HBr adsorbate on a clean TiN(100) substrate, associative (non-dissociative) adsorption at 0.86 nm⁻² / vdW-DF2 (remark: the same calculation in r2SCAN+rVV10 missed its lab check; the program warned about an electronic state; at best metastable, as a reacted form is lower in r2SCAN+rVV10) / adsorption energy, defined as E(adsorbate/surface) − E(surface) − E(free adsorbate) -0.24 eV
(3-aminopropyl)triethoxysilane adsorbed on dried amorphous SiO2, with strained, exposed Si and 1.4 free OH per nm², coverage 0.69 per nm², intact / r2SCAN+rVV10 (remark: this method missed its lab check; one small patch, and a learned potential made the glass; the surface is metastable, as it has a lower form) / adsorption energy, defined as E(adsorbate/surface) − E(surface) − E(free adsorbate) -2.66 eV
Al(acac)(N(CH3)2)2 on the mixed Al/Ni termination of NiAl(110), acac: acetylacetonate / r2SCAN+rVV10//rev-vdW-DF2 (remark: the same calculation in rev-vdW-DF2 missed its lab check) / energy of adsorption (negative = exothermic) -2.25 eV / formation energy relative to Al(s), CH4(g), H2O(g), NH3(g) and H2(g) 5.64 eV
HF adsorbate on a clean InAs(110) substrate, associative (non-dissociative) adsorption at 0.64 nm⁻² / RPBE-D3//r2SCAN+rVV10 (remark: the same calculation in r2SCAN+rVV10 missed its lab check) / adsorption energy, defined as E(adsorbate/surface) − E(surface) − E(free adsorbate) -0.41 eV
Rh(acac)3 on the B-covered Rh(111) surface (B coverage 23.5 nm⁻²), 1.57 nm² cell, acac: acetylacetonate / optB88-vdW//rev-vdW-DF2 (remark: the same calculation in rev-vdW-DF2 missed its lab check on clean surfaces; the surface itself rearranges; the layer has a lower arrangement that the search missed; the search may have missed a lower arrangement of the layer) / energy of adsorption (negative = exothermic) -1.75 eV / ΔΔE_ads vs. clean surface (positive = weaker binding) 0.77 eV
GaEt3 adsorbed on a free monolayer of MoS2, with one top S in 16 missing, associative (non-dissociative) adsorption at 0.72 nm⁻² / ωB97M-V//r2SCAN+rVV10 (remark: not checked against measurements) / adsorption energy, defined as E(adsorbate/surface) − E(surface) − E(free adsorbate) -0.91 eV
AlEt3 adsorbed on a free monolayer of h-BN, associative (non-dissociative) adsorption at 0.74 nm⁻² / HSE06-D3//r2SCAN+rVV10 (remark: not checked against measurements; counts from the monomer, though the vapour can be largely dimers) / adsorption energy, defined as E(adsorbate/surface) − E(surface) − E(free adsorbate) -0.73 eV
Hf(NEtMe)4 adsorbed on Si(100)-(2×1), with one NH2 and one H on each dimer, and every NH2 on the same side of the row, coverage 0.42 per nm², intact / r2SCAN+rVV10 (remark: not checked against measurements) / adsorption energy, defined as E(adsorbate/surface) − E(surface) − E(free adsorbate) -0.92 eV